Simulation summary

At the HSE06 level, Cs2Se2O7 [P2_1] shows a calculated least direct gap of 5.58 eV and a calculated band gap with spin-orbit coupling of 5.45 eV.
According to HSE06, BiRhO3 [R3c] has a calculated least direct gap of 2.36 eV.
According to HSE06, CuHg(SeO3)2 [P21/c] has a calculated least direct gap of 3.87 eV.
According to r2SCAN+U, Ni2ScO3 [P2_1/m] has a calculated least direct gap of 1.56 eV.
At the HSE06 level, MgBe3SiP4 [P63mc] shows a calculated least direct gap of 0.85 eV.
According to r2SCAN+rVV10, Cd2Ga3P3Se2 [P2_1] has a calculated least direct gap of 0.66 eV.
According to r2SCAN, BaZn3O4 [P2_1] has a calculated least direct gap of 1.82 eV.
At the HSE06 level, Ag2SiO3 [P2_12_12_1] shows a calculated least direct gap of 2.02 eV.
In experiments on FeO (cubic, Fm-3m), the density is 6 g/cm³ (298 K). According to HSE06, FeO [C2/c] has a calculated least direct gap of 2.29 eV and a density of 5.85 g/cm³.
At the HSE06 level, Mg2HgCdTe4 [R3m] shows a calculated least direct gap of 1.30 eV.
According to HSE06, KTlBiF6 [Cmmm] has a calculated least direct gap of 3.46 eV and a calculated band gap with spin-orbit coupling of 3.23 eV.
At the r2SCAN+U level, Cs2SrFe12O20 [Fm-3] shows a calculated least direct gap of 2.86 eV.
At the HSE06 level, TlZr3F13 [P-3m1] shows a calculated least direct gap of 5.99 eV.
At the r2SCAN+rVV10 level, NbSeO4 [Cmm2] shows a calculated least direct gap of 1.44 eV.
At the HSE06 level, Ca2RuNbO7 [Ima2] shows a calculated least direct gap of 2.55 eV.
Experimentally, B2O3 (amorphous) has a density of 1850 kg/m³. At the PBE0 level, B2O3 [P32] shows a calculated least direct gap of 11.31 eV and a density of 3.16 g/cm³.
According to HSE06, B2Te3S6 [R-3c] has a calculated least direct gap of 1.25 eV.
At the HSE06 level, Ag6O(SeO4)2 [Fm-3m] (spin-paired calculation) shows a calculated least direct gap of 1.31 eV and a density of 6.06 g/cm³.
At the HSE06 level, sinhalite (MgAlBO4) shows a calculated least direct gap of 8.41 eV.
At the r2SCAN+rVV10 level, Gd4O5 [I4cm] shows a calculated least direct gap of 0.84 eV.
According to HSE06, NaTaO2 [P63/mmc] has a calculated least direct gap of 2.38 eV and a calculated band gap with spin-orbit coupling of 2.29 eV.
At the r2SCAN+rVV10 level, InNbF8 [Pbcn] shows a calculated least direct gap of 5.95 eV.
At the HSE06+D3 level, La2Co2S5 [Pnma] shows a calculated least direct gap of 2.00 eV and a density of 5.00 g/cm³.
At the r2SCAN0 level, SiBPO6 [Fdd2] shows a calculated least direct gap of 9.45 eV, a density of 2.62 g/cm³ and an energy above competing phases of 51 meV/atom.
According to HSE06, Cs2KCr3H12 [Pmna] has a calculated least direct gap of 3.25 eV.
At the HSE06 level, Ba4HfIr2O12 [R-3m] shows a calculated least direct gap of 2.05 eV.
According to r2SCAN+U, Mo3O5 [C2/m] has a calculated least direct gap of 0.89 eV.
At the r2SCAN+U level, MnFe2F8 [Cmmm] shows a calculated least direct gap of 1.31 eV.
According to r2SCAN+rVV10, FeInIrS5 [C2/m] has a calculated least direct gap of 0.95 eV.
At the HSE06 level, Mg3MoN4 [P-1] shows a calculated least direct gap of 2.52 eV.
According to r2SCAN, NbO2 [P21/c] (no spin) has a calculated least direct gap of 0.81 eV.
At the HSE06 level, K3Ag3As2 [R-3m] shows a calculated least direct gap of 1.64 eV.